Relaxed structures from a DFT study of the ligand transfer F* + Hacac → acac* + HF, which hands acac to a top Ga atom (originally bonded to 3 F and 2 O) on fluorinated β-Ga2O3(010), with 11.6 F per nm²

They can include metastable forms and reference structures, such as a clean host or a free molecule. Learned potentials proposed many of the starting structures, and made any amorphous part.

A slab (C5F32Ga48H8O58), relaxed in r2SCAN+rVV10 with the first 48 atoms held:
151
Lattice="11.595 0 0 -2.9132 11.8541 0 0 0 27.5" pbc="T T F"
F 0.421 1.846 6.002
F 6.207 1.847 6.006
F 2.45 10.017 6.001
F 8.243 10.016 6
F 1.438 5.93 6.186
F 7.235 5.929 6.186
F 4.337 5.929 6.371
F 10.134 5.93 6.371
Ga 0.072 5.023 7.224
Ga 5.868 5.022 7.224
Ga 2.802 6.839 7.224
Ga 8.6 6.838 7.224
F 1.545 0.019 7.572
F 7.342 0.02 7.572
Ga 1.18 1.976 7.566
Ga 6.975 1.976 7.567
O 1.456 3.825 7.609
F 4.438 3.794 7.647
O 7.253 3.825 7.608
F 10.237 3.793 7.646
O 1.418 8.035 7.608
O 7.216 8.034 7.609
F -1.565 8.067 7.646
F 4.232 8.066 7.645
Ga 1.692 9.885 7.566
Ga 7.489 9.884 7.566
F 1.327 11.842 7.574
F 7.126 11.844 7.573
O 0.003 5.939 8.832
O 2.871 5.923 8.832
O 5.801 5.938 8.832
O 8.669 5.922 8.832
O 2.711 2.022 8.922
O 8.508 2.022 8.923
Ga 2.882 4.02 8.894
Ga 8.68 4.019 8.893
Ga -0.009 7.841 8.893
Ga 5.79 7.84 8.894
O 0.161 9.838 8.921
O 5.959 9.839 8.92
Ga 4.268 1.071 9.055
Ga 10.066 1.071 9.054
O 0.104 1.823 9.086
O 5.9 1.823 9.087
O 2.77 10.037 9.085
O 8.567 10.038 9.085
Ga -1.396 10.79 9.053
Ga 4.402 10.79 9.053
Ga -0.035 4.843 10.318
Ga 5.749 4.854 10.333
Ga 2.914 7.011 10.319
Ga 8.711 7.017 10.314
O 4.146 3.968 10.392
O 9.949 3.968 10.381
O -1.283 7.9 10.375
O 4.519 7.896 10.373
Ga 7.141 1.869 10.549
O 1.528 3.835 10.471
O 7.333 3.859 10.465
O 1.334 8.006 10.46
O 7.144 8.025 10.477
Ga 1.529 9.994 10.548
O 4.271 0.048 10.574
O 10.054 0.074 10.603
Ga 1.339 1.85 10.571
Ga 7.338 10.018 10.573
O -1.384 11.789 10.6
O 4.405 11.812 10.574
O 2.805 5.979 11.845
Ga 2.969 4.059 11.931
Ga 8.764 4.094 11.89
O 0.035 5.858 11.866
O 5.85 5.88 11.873
O 8.615 6.009 11.863
Ga -0.1 7.773 11.886
Ga 5.699 7.798 11.888
O 2.789 2.06 11.981
O 8.58 2.092 11.993
O 0.095 9.776 11.989
O 5.893 9.793 11.984
O 2.73 9.867 12.046
Ga 4.361 1.075 12.105
O 0.184 1.901 12.108
O 5.948 1.991 12.051
O 8.496 9.961 12.109
Ga 4.317 10.78 12.102
Ga 10.151 1.076 12.165
Ga -1.469 10.793 12.165
O 9.989 4.099 13.392
Ga 0.045 4.809 13.379
Ga 5.782 4.872 13.419
Ga 2.848 6.972 13.377
Ga 8.621 7.042 13.376
O -1.343 7.797 13.374
O 4.469 7.756 13.364
Ga 7.214 1.936 13.514
O 1.593 3.876 13.477
O 7.376 3.967 13.496
O 4.142 4.162 13.45
O 1.277 7.907 13.474
O 7.079 7.999 13.532
Ga 1.474 9.915 13.516
O 7.247 0.022 13.58
Ga 1.462 1.884 13.595
Ga 7.239 9.994 13.597
O 1.451 11.821 13.577
O 10.083 0.047 13.716
O -1.401 11.82 13.715
F -0.095 2.011 14.83
O 2.921 2.089 14.827
F 5.719 2.158 14.77
F 0.072 5.919 14.847
F 2.999 9.668 14.786
O 8.538 2.2 14.862
Ga 8.844 4.041 14.869
F 2.841 6.014 14.918
F 5.964 5.993 14.868
F 8.61 5.99 14.882
Ga -0.205 7.841 14.855
Ga 5.55 7.924 14.873
O 0.15 9.667 14.874
O 5.798 9.768 14.857
F 8.778 9.854 14.853
Ga 3.026 3.956 15.03
Ga 4.33 0.925 15.161
Ga 4.369 10.937 15.177
Ga 9.854 1.035 15.279
Ga -1.157 10.851 15.285
F 2.892 11.85 16.038
F 8.457 0.041 16.256
O 1.607 4.107 16.282
O 4.412 4.128 16.301
F 0.253 11.826 16.26
F 9.47 4.136 16.504
F -0.886 7.726 16.47
F 4.906 7.729 16.495
H 0.002 0.044 16.927
F 10.733 0.769 16.903
F -2.047 11.163 16.89
C 1.747 4.668 17.429
C 4.23 4.693 17.452
H -0.029 5.795 17.623
H 5.967 5.855 17.671
C 2.986 4.982 18.003
H -0.198 4.122 18.074
H 6.168 4.169 18.144
C 0.479 4.975 18.142
C 5.485 5.019 18.184
H 2.974 5.46 18.972
H 0.647 5.256 19.179
H 5.297 5.303 19.217

A slab (C5F32Ga48H8O58), relaxed in r2SCAN+rVV10 with the first 48 atoms held:
151
Lattice="11.595 0 0 -2.9132 11.8541 0 0 0 27.5" pbc="T T F"
F 0.421 1.846 6.002
F 6.207 1.847 6.006
F 2.45 10.017 6.001
F 8.243 10.016 6
F 1.438 5.93 6.186
F 7.235 5.929 6.186
F 4.337 5.929 6.371
F 10.134 5.93 6.371
Ga 0.072 5.023 7.224
Ga 5.868 5.022 7.224
Ga 2.802 6.839 7.224
Ga 8.6 6.838 7.224
F 1.545 0.019 7.572
F 7.342 0.02 7.572
Ga 1.18 1.976 7.566
Ga 6.975 1.976 7.567
O 1.456 3.825 7.609
F 4.438 3.794 7.647
O 7.253 3.825 7.608
F 10.237 3.793 7.646
O 1.418 8.035 7.608
O 7.216 8.034 7.609
F -1.565 8.067 7.646
F 4.232 8.066 7.645
Ga 1.692 9.885 7.566
Ga 7.489 9.884 7.566
F 1.327 11.842 7.574
F 7.126 11.844 7.573
O 0.003 5.939 8.832
O 2.871 5.923 8.832
O 5.801 5.938 8.832
O 8.669 5.922 8.832
O 2.711 2.022 8.922
O 8.508 2.022 8.923
Ga 2.882 4.02 8.894
Ga 8.68 4.019 8.893
Ga -0.009 7.841 8.893
Ga 5.79 7.84 8.894
O 0.161 9.838 8.921
O 5.959 9.839 8.92
Ga 4.268 1.071 9.055
Ga 10.066 1.071 9.054
O 0.104 1.823 9.086
O 5.9 1.823 9.087
O 2.77 10.037 9.085
O 8.567 10.038 9.085
Ga -1.396 10.79 9.053
Ga 4.402 10.79 9.053
Ga -0.031 4.843 10.315
Ga 5.757 4.848 10.326
Ga 2.909 7.014 10.315
Ga 8.711 7.018 10.313
O 4.153 3.967 10.388
O 9.955 3.972 10.376
O -1.285 7.907 10.368
O 4.516 7.889 10.375
O 1.536 3.843 10.469
O 7.334 3.853 10.464
O 1.342 8.025 10.467
O 7.131 8.005 10.465
O 4.267 0.077 10.609
O 10.058 0.057 10.582
Ga 1.353 1.847 10.558
Ga 7.132 1.857 10.557
Ga 1.532 10.023 10.569
Ga 7.332 10.001 10.559
O -1.394 11.787 10.6
O 4.41 11.8 10.584
O 0.059 5.894 11.84
O 2.82 5.982 11.848
Ga 2.978 4.064 11.912
Ga 8.769 4.087 11.883
O 5.842 5.85 11.883
O 8.602 5.999 11.853
Ga -0.101 7.808 11.871
Ga 5.699 7.773 11.887
O 2.79 2.076 11.982
O 8.592 2.094 11.976
O 0.088 9.789 12.001
O 5.888 9.77 11.976
Ga 10.153 1.077 12.119
O 0.174 1.937 12.076
O 5.968 1.975 12.069
O 2.694 9.93 12.093
O 8.502 9.881 12.071
Ga 4.319 10.774 12.124
Ga 4.368 1.079 12.184
Ga -1.496 10.776 12.162
O 10.009 4.148 13.365
Ga 5.825 4.83 13.416
Ga 0.039 4.894 13.37
Ga 2.841 7.011 13.36
Ga 8.608 6.997 13.389
O -1.342 7.725 13.369
O 4.464 7.769 13.356
Ga 7.264 1.906 13.54
O 1.578 3.942 13.48
O 7.421 3.935 13.519
O 4.172 4.123 13.468
O 1.279 7.942 13.493
O 7.051 7.936 13.526
O 7.295 0.007 13.604
Ga 1.425 1.855 13.55
Ga 1.445 10.01 13.595
Ga 7.227 9.95 13.553
O 7.208 11.851 13.607
O 4.355 0.055 13.726
O -1.467 11.807 13.688
F 5.773 2.171 14.731
O 2.817 2.118 14.782
O 8.684 2.122 14.838
F -0.12 2.183 14.783
Ga -0.188 7.887 14.806
F 2.998 9.696 14.792
F 8.751 9.696 14.772
Ga 2.942 3.954 14.9
Ga 8.93 3.965 14.87
F 5.884 5.925 14.896
F 8.598 5.943 14.897
F 0.107 5.958 14.896
F 2.879 5.973 14.86
Ga 5.534 7.902 14.875
O 0.037 9.714 14.861
O 5.809 9.746 14.851
Ga 10.063 0.919 15.212
Ga 4.44 10.956 15.222
Ga -1.392 10.894 15.347
Ga 4.29 1.05 15.362
F 11.525 0.063 16.083
F 3.033 11.819 16.113
F 2.891 0.009 16.259
F 8.733 0.01 16.265
F 9.657 4.132 16.463
F -0.901 7.74 16.492
F 4.855 7.732 16.481
O 2.366 4.329 16.602
O 4.378 2.235 16.859
H -1.299 8.919 16.892
F -1.591 9.89 17.061
H 0.011 4.326 17.723
C 2.073 3.838 17.753
C 3.816 2.051 17.998
C 2.756 2.838 18.448
C 0.878 4.483 18.373
H 1.038 5.563 18.412
H 1.138 11.845 18.405
C 4.341 0.945 18.853
H 5.431 0.978 18.854
H 2.377 2.616 19.435
H 0.666 4.104 19.369
H 3.957 0.988 19.869

A slab (C5F31Ga48H7O58), relaxed in r2SCAN+rVV10 with the first 48 atoms held:
149
Lattice="11.595 0 0 -2.9132 11.8541 0 0 0 27.5" pbc="T T F"
F 0.421 1.846 6.002
F 6.207 1.847 6.006
F 2.45 10.017 6.001
F 8.243 10.016 6
F 1.438 5.93 6.186
F 7.235 5.929 6.186
F 4.337 5.929 6.371
F 10.134 5.93 6.371
Ga 0.072 5.023 7.224
Ga 5.868 5.022 7.224
Ga 2.802 6.839 7.224
Ga 8.6 6.838 7.224
F 1.545 0.019 7.572
F 7.342 0.02 7.572
Ga 1.18 1.976 7.566
Ga 6.975 1.976 7.567
O 1.456 3.825 7.609
F 4.438 3.794 7.647
O 7.253 3.825 7.608
F 10.237 3.793 7.646
O 1.418 8.035 7.608
O 7.216 8.034 7.609
F -1.565 8.067 7.646
F 4.232 8.066 7.645
Ga 1.692 9.885 7.566
Ga 7.489 9.884 7.566
F 1.327 11.842 7.574
F 7.126 11.844 7.573
O 0.003 5.939 8.832
O 2.871 5.923 8.832
O 5.801 5.938 8.832
O 8.669 5.922 8.832
O 2.711 2.022 8.922
O 8.508 2.022 8.923
Ga 2.882 4.02 8.894
Ga 8.68 4.019 8.893
Ga -0.009 7.841 8.893
Ga 5.79 7.84 8.894
O 0.161 9.838 8.921
O 5.959 9.839 8.92
Ga 4.268 1.071 9.055
Ga 10.066 1.071 9.054
O 0.104 1.823 9.086
O 5.9 1.823 9.087
O 2.77 10.037 9.085
O 8.567 10.038 9.085
Ga -1.396 10.79 9.053
Ga 4.402 10.79 9.053
Ga -0.031 4.849 10.323
Ga 5.756 4.856 10.336
Ga 2.907 7.01 10.321
Ga 8.707 7.01 10.319
O 4.15 3.978 10.393
O 9.954 3.973 10.378
O -1.287 7.895 10.373
O 4.516 7.886 10.375
O 1.539 3.851 10.467
O 7.334 3.853 10.472
O 1.332 8.011 10.467
O 7.133 8.009 10.471
O 4.27 0.058 10.586
O 10.058 0.061 10.587
Ga 1.345 1.866 10.56
Ga 7.138 1.862 10.558
Ga 1.531 10.001 10.557
Ga 7.331 10.003 10.56
O -1.389 11.803 10.584
O 4.405 11.802 10.586
Ga 2.98 4.082 11.931
Ga 8.779 4.083 11.893
O 0.046 5.872 11.867
O 5.852 5.857 11.894
O 2.803 6 11.865
O 8.602 5.993 11.863
Ga -0.115 7.783 11.888
Ga 5.69 7.775 11.89
O 2.794 2.078 11.977
O 8.588 2.091 11.985
O 0.086 9.777 11.979
O 5.887 9.776 11.979
Ga 4.364 1.085 12.124
Ga 10.163 1.086 12.125
O 0.171 1.96 12.076
O 5.966 1.972 12.078
O 2.71 9.886 12.071
O 8.508 9.903 12.076
Ga -1.484 10.785 12.125
Ga 4.312 10.77 12.12
O 9.996 4.126 13.393
Ga 0.05 4.845 13.396
Ga 5.801 4.837 13.438
Ga 2.826 7.01 13.391
Ga 8.614 7.004 13.391
O -1.355 7.773 13.369
O 4.456 7.774 13.365
Ga 7.254 1.91 13.548
O 1.602 3.905 13.479
O 4.154 4.143 13.451
O 1.261 7.957 13.525
O 7.068 7.97 13.526
Ga 1.432 9.941 13.546
O 1.464 0.02 13.616
O 7.265 0.007 13.61
Ga 1.465 1.926 13.554
O 7.388 3.914 13.552
Ga 7.231 9.95 13.551
O 1.431 11.835 13.606
O 7.215 11.845 13.614
F -0.112 2.138 14.801
O 2.91 2.094 14.826
F 5.724 2.101 14.8
O 8.683 2.104 14.835
F 2.992 9.715 14.811
F 8.79 9.73 14.821
O 0.003 9.762 14.843
Ga 8.89 3.965 14.889
F 0.07 5.963 14.852
F 2.856 6.02 14.912
F 5.953 5.986 14.87
F 8.612 5.951 14.887
Ga -0.257 7.913 14.869
Ga 5.541 7.915 14.872
O 5.806 9.76 14.855
Ga 3.029 3.965 15.026
Ga 4.275 0.902 15.202
Ga 10.065 0.912 15.213
Ga -1.374 10.966 15.22
Ga 4.42 10.957 15.218
F 0.007 0.014 16.089
F 2.892 11.843 16.09
F 2.913 0.003 16.274
F 8.703 0.01 16.27
O 1.622 4.133 16.29
O 4.423 4.114 16.292
F -0.849 7.744 16.512
F 4.901 7.735 16.497
F 9.401 4.116 16.557
C 1.776 4.699 17.432
C 4.26 4.69 17.441
H 5.998 5.85 17.641
H 0.031 5.87 17.631
C 3.023 4.998 18
H -0.182 4.2 18.077
H 6.211 4.161 18.094
C 0.516 5.034 18.148
C 5.526 5.008 18.156
H 3.024 5.484 18.964
H 0.69 5.308 19.185
H 5.358 5.283 19.194
